Ni, substitutional Mn, 1 in 27 by PBEsol -> substitution energy E_sub -0.34 eV
rhombohedral ordered Sn0.1Si0.9 (No. 160), Sb on the Sn site, 1 in 4 by rev-vdW-DF2 (remark: doubtful: it includes the strain energy of another functional's geometry) -> substitution energy E_sub 0.48 eV
trigonal Ga5AlN6 (No. 156), C on the N site (site 2 of 6), 1 in 24 by PBEsol -> substitution energy E_sub 3.62 eV
LaAl2Ge2 (P-3m1), Si substituting for Ge, 1 in 12 by PBEsol (remark: doubtful: it includes the strain energy of another functional's geometry) -> substitution energy E_sub 0.17 eV
Zn2STe (R3m), In substituting for Zn (next to 3 S and 1 Te), 1 in 14 by PET-OMat-S (machine-learned potential) -> substitution energy E_sub 0.74 eV
rhombohedral AgAlTe2 (No. 166), Bi on the Te site, 1 in 14 by PET-MAD-S 1.6 (machine-learned potential) -> substitution energy E_sub 1.28 eV
B1 SrSe, S on the Se site, 1 in 16 by r²SCAN -> substitution energy E_sub -0.12 eV
WSiC2 (P3m1), N substituting for C (next to 3 Si and 1 W), 1 in 18 by PBEsol -> substitution energy E_sub -1.60 eV
CdZnSeTe (R3m), Ag substituting for Zn, 1 in 7 by PBEsol -> substitution energy E_sub 1.47 eV
orthorhombic ordered Ba0.5Sr0.5CaSn (No. 31), Y on the Ca site (site 2 of 2), 1 in 8 by MACE-MPA-0 (machine-learned potential) -> substitution energy E_sub 0.21 eV
trigonal MoSeTe (No. 164), Sb on the Se site, 1 in 8 by PET-OMat-S (machine-learned potential) (remark: doubtful: it includes the strain energy of another functional's geometry) -> substitution energy E_sub 1.51 eV
trigonal ordered HfS0.5Se1.5 (No. 156), Br on the S site, 1 in 4 by PBE+D3(BJ) -> substitution energy E_sub 0.37 eV
rhombohedral Hf2Zr2C3N (No. 166), Mo on the Hf site, 1 in 8 by r²SCAN -> substitution energy E_sub 3.27 eV
tetragonal Na2CaOF2 (No. 123), Li on the Na site, 1 in 8 by PBE -> substitution energy E_sub -0.36 eV
rhombohedral ordered Sn0.5Ge1.5SiN4 (No. 160), Sb on the Si site (6-fold site), 1 in 4 by PBEsol+D3(BJ) (remark: doubtful: it includes the strain energy of another functional's geometry) -> substitution energy E_sub 5.24 eV
monoclinic As2S3 (No. 12), Si on the As site (6-fold site), 1 in 12 by r²SCAN+D3(BJ)-ATM (remark: doubtful: it includes the strain energy of another functional's geometry) -> substitution energy E_sub -0.75 eV